## Sr2AgAl (space group C2)
HSE results
average volume per atom: 33.6 Å³/atom

## TeSe2 (space group C2), at 2 GPa
PET-OMat-S+D3(BJ) (machine-learned potential) results
average volume per atom: 25.2 Å³/atom

## ZrTiPd (space group P4/nmm), +0.8% biaxial strain in the (001) plane
optPBE-vdW results
average volume per atom: 18.3 Å³/atom

## Cu4MnSe4 (space group I-42m), at 4 GPa
r²SCAN results
average volume per atom: 18.4 Å³/atom